First-principles data

r²SCAN predicts that the Zr2Si3 (001) surface (space group No. 119) has a γ_surf of 1.80 J m-2.